When Ba$_6$RhS$_2$Br$_3$ [C2/m] is calculated with r2SCAN+rVV10, the magnetization M is 0.0 μB per atom. When Mn$_3$As [I4/mmm] is calculated with DFT (r2SCAN), the magnetization M is 0.7 μB per atom. We ran DFT (r2SCAN) on Rb2KHg3F12 [P-1] and found that its magnetization M is 0.1 μB per atom. When Ba$_7$As$_3$ [P6$_3$mc] is calculated with r2SCAN+rVV10, the magnetization M is 0.0 μB per atom.